Relaxed structures from a DFT study of an O vacancy near the interface of amorphous HfO2 on monolayer WS2

They can include metastable forms and reference structures, such as a clean host or a free molecule. Learned potentials proposed many of the starting structures, and made any amorphous part.

A reaction's end (H10Hf46O95S32W16), relaxed in r2SCAN+rVV10 under constraints:
199
Lattice="12.6808 0 0 0 10.9819 0 0 0 19.6542" pbc="T T T"
S 1.325 1.384 1.536
S 4.475 1.388 1.541
S 7.645 1.383 1.51
S 10.843 1.39 1.536
S 6.057 4.125 1.52
S 9.252 4.111 1.513
S 12.431 4.117 1.523
S 1.332 6.869 1.52
S 4.468 6.884 1.547
S 7.645 6.872 1.495
S 10.841 6.859 1.483
S 2.915 9.632 1.526
S 6.061 9.633 1.539
S 9.25 9.645 1.511
S 12.438 9.633 1.491
S 2.898 4.125 1.557
W 9.239 5.96 3.049
W 10.851 8.697 3.037
W 2.896 0.47 3.108
W 6.069 0.473 3.099
W 9.237 0.48 3.077
W 12.423 0.46 3.092
W 1.318 3.208 3.116
W 4.488 3.215 3.108
W 7.654 3.216 3.071
W 10.838 3.224 3.093
W 2.903 5.958 3.11
W 6.072 5.962 3.08
W 12.421 5.955 3.074
W 1.325 8.702 3.074
W 4.489 8.71 3.103
W 7.654 8.7 3.063
S 7.656 1.394 4.65
S 10.815 1.384 4.65
S 6.086 4.138 4.65
S 9.237 4.145 4.635
S 7.668 6.878 4.625
S 10.813 6.871 4.6
S 9.259 9.593 4.585
S 12.418 9.596 4.618
S 1.302 1.371 4.671
S 4.485 1.382 4.673
S 2.91 4.128 4.684
S 12.412 4.144 4.663
S 1.314 6.877 4.654
S 4.501 6.875 4.663
S 2.897 9.61 4.659
S 6.091 9.616 4.66
H 9.024 10.065 6.705
H 11.157 7.625 6.969
H 8.899 3.42 7.11
O 12.073 7.679 7.266
O 11.916 10.781 7.252
H 6.181 5.423 7.413
O 9.127 10.754 7.371
O 2.197 1.911 7.508
O 6.673 6.253 7.529
Hf 10.656 1.24 7.569
O 11.959 2.657 7.561
O 1.53 4.678 7.636
O 3.576 6.549 7.693
O 4.396 9.697 7.705
O 8.848 2.84 7.89
O 5.211 3.817 7.874
O 1.947 9.844 7.91
O 5.262 1.048 8.113
Hf 3.278 0.477 8.187
O 10.924 5.146 8.208
Hf 3.483 4.681 8.386
Hf 0.05 5.942 8.427
Hf 12.663 9.382 8.368
O 7.602 8.889 8.492
Hf 3.24 8.225 8.583
Hf 6.596 2.603 8.665
Hf 0.868 2.88 8.707
Hf 6.04 10.126 8.78
O 1.256 7.615 8.977
O 7.48 0.642 9.267
Hf 7.166 6.938 9.273
O 10.382 0.727 9.447
O 9.103 6.5 9.442
O 10.736 8.885 9.409
Hf 9.102 10.028 9.437
Hf 9.617 4.484 9.529
O 5.3 8.054 9.546
H 0.209 1.199 9.578
O 7.459 4.469 9.562
O 2.788 3.184 9.737
O 0.436 4.561 9.781
O 2.981 0.292 10.168
O 3.751 5.459 10.263
O 0.456 9.853 10.3
O 12.191 6.683 10.408
O 5.906 2.539 10.507
O 11.004 3.217 10.46
O 3.038 8.332 10.682
O 5.666 10.581 10.669
O 8.463 8.551 10.894
O 8.469 2.625 11.011
H 0.514 2.845 11.028
Hf 10.255 7.358 10.962
Hf 0.836 8.081 11.147
O 6.458 6.218 11.152
Hf 1.096 0.67 11.254
Hf 10.252 1.606 11.311
O 10.29 5.348 11.338
Hf 4.582 7.003 11.287
O 8.859 10.94 11.346
Hf 7.043 1.024 11.42
Hf 3.037 3.882 11.63
Hf 6.862 4.139 11.582
Hf 12.245 4.606 11.62
Hf 3.953 10.239 11.765
O 1.548 5.242 12.014
O 12.002 0.762 12.223
O 11.653 8.336 12.167
O 2.161 2.083 12.396
O 4.953 4.153 12.415
O 1.991 10.232 12.441
O 5.101 8.663 12.486
Hf 8.301 9.296 12.791
O 4.57 0.614 12.979
O 8.209 4.664 13.047
O 9.323 7.386 13.022
O 1.535 7.844 12.983
O 6.879 2.387 13.055
O 3.777 6.518 13.127
O 7.089 10.821 13.155
O 9.809 1.716 13.31
O 12.358 3.519 13.409
O 12.202 6.121 13.628
O 9.971 9.84 13.579
O 2.829 4.043 13.815
Hf 1.81 6.048 13.989
Hf 11.095 7.925 14.099
Hf 11.178 0.378 14.168
Hf 1.394 2.557 14.238
O 6.037 5.973 14.236
Hf 8.534 3.003 14.312
Hf 5.02 7.758 14.331
Hf 5.89 0.88 14.438
Hf 8.07 6.285 14.402
O 7.188 8.312 14.381
Hf 1.616 9.429 14.373
Hf 4.693 4.466 14.533
O 12.269 9.594 14.589
O 1.751 0.492 14.746
O 3.554 9.092 14.877
O 4.786 2.466 15.188
Hf 11.59 4.75 15.155
O 9.999 6.124 15.15
O 12.465 1.716 15.406
O 0.963 4.571 15.376
O 1.38 7.529 15.357
O 10.195 3.248 15.482
O 7.792 4.517 15.524
O 3.482 5.879 15.504
O 7.519 1.762 15.551
O 5.719 10.306 15.679
O 10.182 0.532 15.849
O 9.932 8.692 15.896
O 2.267 2.564 16.188
O 11.993 6.581 16.344
O 5.267 7.814 16.364
O 7.87 6.926 16.48
Hf 7.088 8.889 16.585
O 5.296 4.484 16.652
O 1.646 9.639 16.691
Hf 1.274 0.681 16.778
Hf 3.905 9.494 16.877
Hf 11.22 2.086 17.075
Hf 10.18 7.083 17.112
Hf 4.237 2.428 17.154
O 11.821 4.1 17.177
Hf 0.83 7.719 17.239
O 8.085 10.511 17.197
Hf 1.219 3.979 17.338
Hf 7.212 5.072 17.348
O 3.344 0.508 17.367
Hf 10.257 10.161 17.381
O 12.061 0.102 17.472
Hf 7.749 1.544 17.523
Hf 3.809 5.98 17.479
O 3.091 7.897 17.835
O 1.62 5.923 17.875
O 5.813 1.555 17.978
O 11.617 8.42 17.956
O 0.523 2.21 18.06
O 3.253 3.994 18.088
O 9.739 1.277 18.229
O 7.831 3.433 18.156
O 5.675 9.416 18.161
O 9.174 5.652 18.257
O 8.973 8.484 18.273
O 5.689 6.122 18.529
H 9.547 4.851 18.642
H 5.873 10.28 18.554
H 5.848 6.965 18.973
H 8.856 8.289 19.207

A reaction's end (H10Hf46O95S32W16), relaxed in r2SCAN+rVV10:
199
Lattice="12.6808 0 0 0 10.9819 0 0 0 19.6542" pbc="T T T"
S 1.378 1.362 1.541
S 4.524 1.367 1.545
S 7.694 1.361 1.507
S 10.896 1.365 1.533
S 6.105 4.103 1.523
S 9.304 4.088 1.51
S 12.486 4.093 1.525
S 1.385 6.845 1.522
S 7.693 6.849 1.497
S 10.893 6.835 1.482
S 2.969 9.611 1.53
S 6.113 9.608 1.54
S 9.303 9.619 1.511
S 12.493 9.608 1.494
S 2.951 4.101 1.564
S 4.518 6.864 1.556
W 9.29 5.936 3.047
W 10.903 8.673 3.038
W 2.95 0.447 3.114
W 12.475 0.435 3.093
W 6.121 0.45 3.098
W 9.287 0.456 3.072
W 1.37 3.184 3.122
W 4.54 3.192 3.115
W 7.706 3.193 3.069
W 10.889 3.2 3.09
W 2.954 5.936 3.115
W 6.124 5.939 3.085
W 12.473 5.932 3.075
W 1.379 8.677 3.076
W 4.542 8.688 3.108
W 7.706 8.678 3.065
S 7.708 1.372 4.647
S 10.862 1.36 4.644
S 9.289 4.121 4.632
S 10.864 6.848 4.599
S 7.722 6.855 4.627
S 9.312 9.572 4.586
S 12.471 9.569 4.62
S 1.351 1.345 4.675
S 4.541 1.359 4.678
S 2.961 4.109 4.691
S 6.141 4.115 4.653
S 12.461 4.122 4.664
S 1.363 6.854 4.658
S 4.553 6.852 4.669
S 2.949 9.587 4.665
S 6.143 9.595 4.663
H 9.008 10.055 6.71
H 11.172 7.36 7.014
H 8.928 3.439 7.173
O 2.481 2.105 7.329
O 12.07 7.474 7.349
O 11.845 10.697 7.251
H 6.213 5.42 7.422
O 9.098 10.758 7.362
O 12.051 2.53 7.48
O 6.666 6.274 7.534
Hf 10.637 1.22 7.552
O 1.513 4.68 7.71
O 3.56 6.533 7.689
O 5.267 3.836 7.84
O 4.323 9.741 7.774
O 8.865 2.811 7.913
O 1.891 9.779 7.878
Hf 3.152 0.508 8.237
O 5.194 1.062 8.224
Hf 3.514 4.639 8.337
Hf 12.614 9.274 8.311
O 10.962 4.999 8.382
O 7.549 8.927 8.511
Hf 0.981 2.805 8.562
Hf 0.062 5.82 8.625
Hf 3.212 8.206 8.597
Hf 6.584 2.585 8.673
Hf 5.968 10.157 8.854
H 1.334 0.908 9.047
O 1.238 7.569 9.055
O 7.477 0.641 9.269
Hf 7.16 6.968 9.269
O 10.4 0.747 9.44
O 9.089 6.474 9.443
O 10.694 8.858 9.39
Hf 9.071 10.051 9.426
O 7.433 4.457 9.576
O 5.263 8.056 9.559
O 2.854 3.123 9.71
Hf 9.569 4.44 9.673
O 0.489 4.327 9.965
H 0.079 1.927 10.108
O 3.705 5.465 10.219
O 0.382 9.868 10.221
O 3.115 0.198 10.264
O 5.922 2.533 10.525
O 12.204 6.625 10.516
O 11.007 3.293 10.701
O 3.018 8.317 10.716
O 5.719 10.578 10.774
O 8.43 8.56 10.888
O 8.516 2.645 10.991
Hf 10.207 7.402 10.958
Hf 1.16 0.627 11.062
O 6.444 6.221 11.136
Hf 0.828 8.131 11.168
Hf 10.353 1.574 11.337
Hf 4.567 6.986 11.284
O 8.884 10.936 11.345
Hf 7.105 1.055 11.422
O 10.214 5.429 11.415
Hf 2.974 3.955 11.568
Hf 6.826 4.148 11.584
Hf 12.161 4.741 11.723
Hf 3.973 10.205 11.848
O 1.514 5.313 12.052
O 1.841 2.252 12.168
O 11.617 8.372 12.154
O 12.05 0.742 12.253
O 4.907 4.183 12.373
O 1.943 10.218 12.409
O 5.144 8.614 12.491
Hf 8.261 9.307 12.794
O 6.857 2.407 13.05
O 8.184 4.67 13.05
O 9.278 7.412 13.027
O 1.499 7.858 13.002
O 4.455 0.613 13.085
O 3.746 6.518 13.127
O 7.073 10.852 13.164
O 9.797 1.703 13.307
O 12.281 3.564 13.411
O 12.149 6.148 13.628
O 9.933 9.848 13.586
O 2.807 3.99 13.769
Hf 1.8 6.066 14.002
Hf 11.047 7.952 14.097
Hf 11.178 0.373 14.158
Hf 1.32 2.573 14.172
O 6.015 5.96 14.221
Hf 8.526 3.007 14.305
Hf 5.001 7.74 14.337
Hf 5.87 0.885 14.446
Hf 8.045 6.289 14.406
O 7.16 8.319 14.399
Hf 1.587 9.452 14.358
Hf 4.66 4.457 14.505
O 12.242 9.59 14.6
O 1.713 0.527 14.684
O 3.534 9.098 14.838
O 4.791 2.489 15.185
Hf 11.554 4.774 15.181
O 9.975 6.151 15.156
O 0.935 4.576 15.343
O 12.44 1.748 15.39
O 1.354 7.543 15.362
O 7.507 1.776 15.549
O 10.172 3.265 15.491
O 7.785 4.524 15.525
O 3.453 5.864 15.486
O 5.691 10.31 15.683
O 10.174 0.548 15.846
O 9.908 8.704 15.898
O 2.252 2.584 16.141
O 11.973 6.579 16.375
O 5.23 7.809 16.368
O 7.84 6.933 16.487
O 5.277 4.507 16.637
Hf 7.064 8.895 16.595
Hf 1.263 0.712 16.741
O 1.635 9.667 16.656
Hf 3.88 9.511 16.852
Hf 11.206 2.093 17.072
Hf 4.22 2.446 17.138
Hf 10.158 7.104 17.122
O 11.814 4.104 17.178
Hf 0.816 7.738 17.238
O 8.064 10.521 17.183
O 3.328 0.527 17.334
Hf 1.215 3.987 17.31
Hf 7.193 5.074 17.346
Hf 10.244 10.181 17.376
O 12.057 0.121 17.452
Hf 7.734 1.553 17.52
Hf 3.795 5.997 17.466
O 3.058 7.917 17.82
O 1.612 5.933 17.851
O 5.794 1.57 17.964
O 0.529 2.219 18.04
O 11.597 8.449 17.952
O 3.236 4.006 18.072
O 9.727 1.277 18.229
O 7.821 3.439 18.157
O 5.638 9.432 18.156
O 9.157 5.662 18.255
O 8.944 8.502 18.273
O 5.667 6.118 18.53
H 5.832 10.3 18.542
H 9.529 4.865 18.65
H 5.828 6.944 19.004
H 8.827 8.322 19.21

A reaction's end (H10Hf46O95S32W16), relaxed in r2SCAN+rVV10 under constraints:
199
Lattice="12.6808 0 0 0 10.9819 0 0 0 19.6542" pbc="T T T"
S 1.565 1.608 1.5
S 4.71 1.614 1.528
S 7.866 1.603 1.495
S 11.073 1.604 1.5
S 6.29 4.346 1.524
S 9.476 4.32 1.504
S 12.655 4.335 1.494
S 3.145 4.359 1.539
S 1.564 7.09 1.498
S 7.861 7.079 1.496
S 11.061 7.068 1.457
S 3.154 9.854 1.511
S 6.292 9.854 1.527
S 9.478 9.853 1.468
S 12.676 9.851 1.461
S 4.705 7.116 1.553
W 9.469 0.688 3.039
W 9.467 6.17 3.036
W 12.648 6.175 3.046
W 7.889 8.918 3.046
W 11.082 8.916 3.002
W 3.129 0.699 3.087
W 6.299 0.693 3.087
W 12.661 0.683 3.059
W 1.553 3.432 3.076
W 4.72 3.436 3.102
W 7.885 3.43 3.067
W 11.066 3.429 3.07
W 3.132 6.187 3.099
W 6.297 6.179 3.089
W 1.557 8.924 3.05
W 4.721 8.935 3.099
S 1.536 1.609 4.634
S 7.897 1.601 4.631
S 11.043 1.581 4.622
S 9.475 4.353 4.625
S 12.639 4.358 4.629
S 1.532 7.101 4.635
S 7.903 7.098 4.622
S 11.045 7.096 4.567
S 3.118 9.841 4.646
S 6.326 9.838 4.65
S 9.504 9.812 4.555
S 12.652 9.819 4.592
S 4.717 1.603 4.663
S 3.132 4.355 4.665
S 6.315 4.351 4.652
S 4.721 7.101 4.668
H 8.99 10.025 6.726
H 0.97 1.047 6.999
H 11.16 7.364 7.014
H 8.89 3.353 7.196
O 11.7 10.562 7.284
O 2.873 2.456 7.431
H 6.217 5.362 7.431
O 12.05 7.443 7.378
O 8.979 10.727 7.386
O 11.828 2.601 7.522
O 6.682 6.214 7.529
Hf 10.58 1.141 7.592
O 1.437 4.704 7.59
O 3.524 6.428 7.698
O 5.34 3.817 7.839
O 4.23 9.719 7.815
O 8.806 2.737 7.944
O 1.833 9.686 7.953
Hf 3.082 0.51 8.242
O 5.149 1.002 8.228
Hf 0.996 2.796 8.211
Hf 3.506 4.455 8.272
O 10.859 4.997 8.353
Hf 12.586 9.221 8.37
O 7.502 8.85 8.517
Hf 12.674 5.739 8.601
Hf 3.162 8.099 8.601
Hf 6.565 2.514 8.684
Hf 5.922 10.1 8.818
H 1.086 1 8.92
O 1.192 7.448 9.092
O 7.43 0.572 9.296
Hf 7.106 6.909 9.278
Hf 9.022 9.956 9.446
O 10.38 0.637 9.482
O 9.02 6.377 9.489
O 10.636 8.756 9.453
Hf 9.529 4.346 9.644
O 7.406 4.361 9.607
O 5.206 7.982 9.558
O 2.754 3.101 9.739
O 0.395 4.134 9.854
O 3.682 5.386 10.205
O 2.998 0.15 10.253
O 0.365 9.735 10.322
O 5.864 2.463 10.536
O 12.128 6.474 10.514
O 10.992 3.106 10.636
O 2.966 8.242 10.741
O 5.665 10.494 10.741
O 8.364 8.465 10.901
O 8.447 2.551 11.038
Hf 10.137 7.279 10.983
O 6.394 6.142 11.146
Hf 0.771 7.938 11.178
Hf 1.1 0.449 11.316
Hf 4.511 6.888 11.281
Hf 7.006 0.974 11.441
Hf 10.204 1.482 11.368
O 10.182 5.266 11.414
O 8.791 10.842 11.359
Hf 2.915 3.921 11.537
Hf 6.768 4.075 11.597
Hf 12.124 4.579 11.64
Hf 3.959 10.109 11.795
O 1.435 5.296 11.991
O 11.966 0.68 12.246
O 1.706 2.21 12.167
O 11.567 8.236 12.165
O 4.844 4.111 12.384
O 5.1 8.536 12.498
O 1.974 10.178 12.503
Hf 8.192 9.218 12.802
O 4.44 0.528 13.033
O 9.218 7.316 13.031
O 1.452 7.818 13.032
O 6.791 2.329 13.072
O 8.122 4.595 13.07
O 3.679 6.442 13.13
O 7.013 10.768 13.183
O 9.729 1.619 13.349
O 12.221 3.511 13.411
O 9.876 9.763 13.58
O 12.124 6.094 13.687
O 2.71 3.947 13.755
Hf 1.709 5.997 14.002
Hf 10.988 7.868 14.105
Hf 11.094 0.291 14.204
Hf 1.239 2.532 14.201
O 5.947 5.882 14.237
Hf 8.453 2.937 14.328
Hf 4.935 7.663 14.343
Hf 7.978 6.212 14.423
O 7.101 8.238 14.409
Hf 1.533 9.363 14.431
Hf 5.801 0.812 14.454
Hf 4.576 4.388 14.499
O 12.178 9.514 14.602
O 1.626 0.46 14.703
O 3.484 9.026 14.875
O 4.699 2.411 15.171
Hf 11.487 4.71 15.2
O 9.917 6.094 15.172
O 12.36 1.691 15.402
O 0.866 4.499 15.368
O 1.293 7.459 15.396
O 10.104 3.199 15.507
O 7.725 4.455 15.545
O 3.378 5.792 15.492
O 7.431 1.703 15.566
O 5.634 10.245 15.709
O 10.094 0.472 15.869
O 9.841 8.645 15.924
O 2.177 2.516 16.159
O 11.91 6.496 16.425
O 5.176 7.736 16.373
O 7.778 6.862 16.504
O 5.208 4.423 16.637
Hf 7.008 8.821 16.607
O 1.568 9.595 16.674
Hf 1.199 0.646 16.76
Hf 3.835 9.437 16.882
Hf 11.136 2.027 17.092
Hf 4.155 2.381 17.14
Hf 10.093 7.044 17.143
O 11.743 4.032 17.2
O 7.997 10.449 17.214
O 3.264 0.456 17.343
Hf 1.143 3.916 17.339
Hf 0.75 7.66 17.274
Hf 7.124 5.003 17.363
Hf 10.176 10.111 17.422
O 11.991 0.052 17.453
Hf 7.665 1.481 17.537
Hf 3.725 5.919 17.47
O 2.999 7.842 17.831
O 1.548 5.859 17.883
O 5.728 1.512 17.968
O 11.537 8.393 17.971
O 0.458 2.146 18.059
O 3.167 3.929 18.081
O 9.666 1.202 18.248
O 7.768 3.37 18.163
O 5.589 9.319 18.185
O 9.083 5.603 18.266
O 8.89 8.438 18.307
O 5.587 6.039 18.535
H 5.8 10.157 18.621
H 9.462 4.816 18.676
H 5.734 6.867 19.012
H 8.74 8.207 19.23

A reaction's end (H10Hf46O95S32W16), relaxed in r2SCAN+rVV10:
199
Lattice="12.6808 0 0 0 10.9819 0 0 0 19.6542" pbc="T T T"
S 7.611 1.431 1.331
S 1.311 1.437 1.516
S 4.482 1.443 1.533
S 2.896 4.175 1.538
S 6.087 4.17 1.526
S 9.238 4.157 1.53
S 12.4 4.158 1.527
S 1.32 6.912 1.504
S 10.832 6.902 1.469
S 4.468 6.95 1.521
S 7.656 6.952 1.478
S 2.914 9.686 1.502
S 6.068 9.721 1.532
S 9.271 9.746 1.522
S 12.449 9.673 1.48
S 10.806 1.421 1.578
W 10.89 8.728 3.031
W 7.657 8.775 3.044
W 2.882 0.518 3.086
W 12.444 0.478 3.081
W 6.153 0.594 3.085
W 9.054 0.653 3.078
W 7.657 3.132 3.071
W 1.309 3.262 3.101
W 4.487 3.274 3.088
W 10.822 3.269 3.115
W 2.907 6.01 3.084
W 6.085 6.05 3.057
W 9.225 6.041 3.05
W 12.406 6.004 3.07
W 1.335 8.749 3.057
W 4.478 8.775 3.08
S 9.262 9.699 4.543
S 1.294 1.425 4.644
S 4.488 1.439 4.643
S 6.103 4.195 4.612
S 9.204 4.195 4.642
S 1.324 6.922 4.632
S 4.505 6.937 4.634
S 10.808 6.925 4.613
S 7.661 6.966 4.613
S 12.441 9.63 4.611
S 2.902 9.667 4.643
S 6.091 9.697 4.635
S 10.796 1.409 4.685
S 2.917 4.186 4.663
S 12.408 4.193 4.662
S 7.605 1.47 4.824
H 9.058 10.06 6.635
H 11.475 7.351 6.744
H 8.915 3.349 7.102
O 2.303 1.745 7.318
H 6.319 5.395 7.264
O 12.049 10.748 7.339
O 12.227 7.46 7.352
O 9.251 10.633 7.396
Hf 10.723 1.154 7.479
O 6.65 6.257 7.551
O 3.631 6.585 7.619
O 1.624 4.697 7.676
O 5.317 3.795 7.81
O 4.406 9.654 7.773
O 11.978 2.578 7.947
O 8.886 2.848 7.94
O 1.971 9.729 8.006
Hf 3.292 0.378 8.241
O 5.261 1.004 8.171
Hf 3.661 4.747 8.303
Hf 1.178 2.866 8.446
O 11.014 5.031 8.383
Hf 0.005 9.241 8.365
O 7.63 8.854 8.51
Hf 6.638 2.542 8.608
Hf 0.115 5.81 8.611
Hf 3.28 8.165 8.652
Hf 6.078 10.099 8.786
O 1.312 7.491 9.119
O 7.528 0.6 9.25
Hf 7.172 6.918 9.271
O 10.424 0.699 9.424
O 10.775 8.791 9.429
Hf 9.157 9.979 9.41
O 9.114 6.436 9.45
H 0.738 1.352 9.605
H 11.618 2.901 9.62
O 2.977 3.163 9.591
Hf 9.544 4.436 9.569
O 7.435 4.459 9.564
O 5.322 8.019 9.585
O 0.589 4.246 9.989
O 3.034 0.228 10.234
O 3.73 5.53 10.187
O 0.46 9.786 10.297
O 5.973 2.504 10.477
O 11.134 3.122 10.458
O 12.214 6.553 10.498
O 5.724 10.552 10.687
O 3.08 8.309 10.773
O 8.494 8.518 10.9
O 8.57 2.652 10.982
Hf 10.235 7.314 10.989
O 6.498 6.203 11.165
Hf 0.863 8.016 11.198
Hf 1.131 0.518 11.289
Hf 10.22 1.481 11.335
O 8.868 10.902 11.333
Hf 7.057 1.008 11.404
O 10.271 5.259 11.364
Hf 4.629 6.967 11.35
Hf 2.963 3.973 11.494
Hf 6.841 4.123 11.579
Hf 12.24 4.721 11.721
Hf 4.022 10.187 11.789
O 1.553 5.405 12.011
O 1.807 2.282 12.109
O 12.007 0.75 12.195
O 11.649 8.296 12.152
O 4.892 4.21 12.299
O 5.209 8.633 12.486
O 2.056 10.208 12.476
Hf 8.282 9.258 12.804
O 4.551 0.606 12.997
O 6.871 2.38 13.02
O 8.189 4.636 13.045
O 9.321 7.349 13.015
O 1.516 7.868 13.043
O 3.775 6.554 13.178
O 7.099 10.819 13.15
O 9.787 1.667 13.306
O 12.296 3.529 13.357
O 12.169 6.104 13.595
O 9.966 9.81 13.557
O 2.809 4.001 13.701
Hf 1.829 6.067 14.027
Hf 11.073 7.92 14.123
Hf 11.182 0.356 14.184
Hf 1.339 2.588 14.181
O 6.019 5.96 14.207
Hf 8.51 2.974 14.336
Hf 8.059 6.251 14.407
Hf 5.068 7.785 14.362
O 7.21 8.285 14.398
Hf 1.621 9.429 14.417
Hf 5.899 0.853 14.461
Hf 4.662 4.462 14.5
O 12.263 9.582 14.571
O 1.71 0.533 14.66
O 3.565 9.092 14.868
O 4.786 2.467 15.131
Hf 11.553 4.756 15.176
O 9.986 6.121 15.156
O 0.935 4.55 15.315
O 12.44 1.758 15.364
O 1.382 7.525 15.386
O 10.183 3.243 15.461
O 7.776 4.5 15.512
O 3.423 5.788 15.51
O 7.502 1.738 15.572
O 5.721 10.245 15.661
O 10.179 0.523 15.827
O 9.936 8.675 15.889
O 2.255 2.587 16.119
O 11.98 6.599 16.326
O 5.249 7.768 16.376
O 7.868 6.897 16.484
O 5.286 4.481 16.597
O 1.641 9.661 16.65
Hf 1.276 0.714 16.734
Hf 7.099 8.851 16.657
Hf 3.91 9.5 16.885
Hf 11.209 2.083 17.07
Hf 4.228 2.459 17.11
Hf 10.17 7.086 17.141
O 8.091 10.501 17.134
O 11.816 4.107 17.153
O 3.338 0.52 17.29
Hf 1.219 3.986 17.309
Hf 0.822 7.73 17.267
O 12.074 0.106 17.402
Hf 7.218 5.045 17.361
Hf 10.254 10.169 17.393
Hf 3.806 5.981 17.485
Hf 7.718 1.505 17.597
O 1.6 5.925 17.845
O 3.058 7.903 17.803
O 5.771 1.584 17.925
O 0.523 2.214 18.006
O 11.601 8.431 17.952
O 7.888 3.401 18.093
O 3.234 4.002 18.05
O 9.758 1.221 18.202
O 5.665 9.364 18.161
O 9.154 5.647 18.251
O 8.938 8.497 18.257
O 5.679 6.028 18.515
H 9.506 4.941 18.811
H 5.861 10.074 18.789
H 8.836 8.407 19.215
H 5.822 6.629 19.258

A reaction's end (H10Hf46O95S32W16), relaxed in r2SCAN+rVV10:
199
Lattice="12.6808 0 0 0 10.9819 0 0 0 19.6542" pbc="T T T"
S 1.355 1.375 1.54
S 4.502 1.379 1.542
S 7.673 1.374 1.507
S 10.874 1.379 1.535
S 6.084 4.115 1.521
S 9.282 4.1 1.511
S 12.463 4.105 1.525
S 10.87 6.848 1.482
S 1.362 6.857 1.519
S 7.672 6.862 1.495
S 2.946 9.624 1.527
S 6.09 9.622 1.537
S 9.28 9.633 1.51
S 12.469 9.621 1.492
S 2.928 4.113 1.561
S 4.496 6.875 1.55
W 9.268 5.949 3.047
W 10.88 8.686 3.037
W 12.453 0.447 3.093
W 2.928 0.46 3.112
W 6.098 0.463 3.096
W 9.265 0.469 3.073
W 1.348 3.197 3.121
W 4.518 3.204 3.112
W 7.684 3.206 3.069
W 10.867 3.213 3.092
W 2.932 5.948 3.111
W 12.451 5.945 3.074
W 6.101 5.952 3.081
W 1.357 8.69 3.073
W 4.519 8.701 3.104
W 7.683 8.69 3.062
S 7.685 1.384 4.647
S 10.841 1.371 4.646
S 9.266 4.134 4.633
S 7.698 6.868 4.625
S 10.842 6.861 4.599
S 9.288 9.583 4.584
S 12.449 9.58 4.618
S 1.33 1.358 4.674
S 4.518 1.372 4.676
S 2.939 4.122 4.688
S 6.117 4.129 4.651
S 12.439 4.135 4.664
S 1.343 6.867 4.655
S 4.53 6.865 4.665
S 2.927 9.6 4.661
S 6.12 9.607 4.66
H 9.009 10.053 6.71
H 11.177 7.356 7.015
H 8.934 3.435 7.173
O 2.487 2.098 7.327
O 12.076 7.47 7.348
O 11.854 10.695 7.253
H 6.221 5.414 7.424
O 9.107 10.755 7.363
O 12.058 2.527 7.48
O 6.673 6.268 7.535
Hf 10.645 1.217 7.553
O 1.522 4.676 7.709
O 3.568 6.528 7.69
O 5.275 3.831 7.84
O 4.331 9.736 7.773
O 8.873 2.807 7.913
O 1.898 9.774 7.878
Hf 3.16 0.503 8.237
O 5.202 1.057 8.223
Hf 3.523 4.635 8.338
Hf 12.622 9.27 8.311
O 10.969 4.995 8.382
O 7.557 8.922 8.511
Hf 0.989 2.8 8.561
Hf 0.07 5.816 8.624
Hf 3.219 8.202 8.597
Hf 6.592 2.58 8.673
Hf 5.975 10.152 8.854
H 1.343 0.904 9.048
O 1.245 7.565 9.054
O 7.485 0.636 9.27
Hf 7.168 6.964 9.27
O 10.407 0.743 9.441
O 9.097 6.47 9.442
O 10.703 8.854 9.39
Hf 9.079 10.047 9.427
O 7.441 4.452 9.576
O 5.271 8.052 9.559
O 2.861 3.118 9.71
Hf 9.577 4.436 9.673
O 0.496 4.322 9.964
H 0.087 1.922 10.108
O 3.714 5.459 10.22
O 0.39 9.864 10.221
O 3.123 0.193 10.264
O 5.93 2.528 10.526
O 12.213 6.62 10.516
O 11.015 3.288 10.701
O 3.026 8.311 10.715
O 5.727 10.573 10.774
O 8.438 8.555 10.888
O 8.524 2.639 10.992
Hf 10.215 7.397 10.958
Hf 1.169 0.622 11.061
O 6.453 6.216 11.136
Hf 0.836 8.127 11.168
Hf 10.361 1.569 11.338
Hf 4.576 6.981 11.284
O 8.893 10.931 11.346
Hf 7.113 1.05 11.423
O 10.222 5.425 11.415
Hf 2.984 3.949 11.569
Hf 6.835 4.143 11.585
Hf 12.17 4.736 11.723
Hf 3.981 10.2 11.848
O 1.523 5.306 12.052
O 1.849 2.246 12.168
O 11.625 8.367 12.154
O 12.059 0.737 12.253
O 4.916 4.178 12.374
O 1.951 10.212 12.409
O 5.152 8.609 12.491
Hf 8.27 9.302 12.794
O 9.286 7.407 13.027
O 1.507 7.852 13.001
O 4.464 0.608 13.085
O 6.866 2.401 13.05
O 8.193 4.665 13.05
O 3.755 6.512 13.126
O 7.081 10.847 13.164
O 9.806 1.697 13.308
O 12.289 3.558 13.41
O 12.158 6.142 13.627
O 9.942 9.842 13.587
O 2.817 3.984 13.769
Hf 1.81 6.06 14.002
Hf 11.056 7.947 14.097
Hf 11.186 0.367 14.158
Hf 1.329 2.568 14.172
O 6.024 5.955 14.221
Hf 8.534 3.002 14.305
Hf 5.01 7.734 14.337
Hf 5.878 0.88 14.446
Hf 8.054 6.283 14.406
O 7.168 8.314 14.398
Hf 1.595 9.446 14.358
Hf 4.669 4.451 14.505
O 12.25 9.584 14.601
O 1.721 0.522 14.684
O 3.543 9.094 14.837
O 4.8 2.484 15.186
Hf 11.563 4.768 15.18
O 9.983 6.145 15.156
O 0.944 4.571 15.342
O 12.449 1.743 15.39
O 1.364 7.538 15.362
O 7.516 1.771 15.55
O 10.181 3.259 15.491
O 7.793 4.518 15.525
O 3.462 5.858 15.486
O 5.701 10.305 15.683
O 10.184 0.542 15.846
O 9.916 8.698 15.898
O 2.261 2.578 16.141
O 11.982 6.575 16.372
O 5.239 7.804 16.367
O 7.848 6.928 16.488
O 5.286 4.502 16.638
Hf 7.073 8.89 16.594
Hf 1.272 0.707 16.741
O 1.644 9.662 16.655
Hf 3.889 9.505 16.851
Hf 11.214 2.088 17.071
Hf 4.228 2.44 17.139
Hf 10.168 7.098 17.122
O 11.823 4.1 17.177
Hf 0.825 7.733 17.237
O 8.073 10.515 17.184
O 3.337 0.521 17.334
Hf 1.224 3.981 17.31
Hf 7.201 5.07 17.346
Hf 10.253 10.176 17.376
O 12.066 0.116 17.453
Hf 7.742 1.548 17.52
Hf 3.803 5.992 17.466
O 3.067 7.912 17.819
O 1.62 5.928 17.85
O 5.802 1.564 17.964
O 0.537 2.215 18.04
O 11.607 8.443 17.951
O 3.245 4 18.072
O 9.736 1.273 18.228
O 7.827 3.434 18.158
O 5.648 9.425 18.155
O 9.165 5.657 18.254
O 8.956 8.497 18.274
O 5.674 6.115 18.53
H 5.841 10.293 18.542
H 9.537 4.86 18.65
H 5.836 6.941 19.003
H 8.838 8.314 19.211
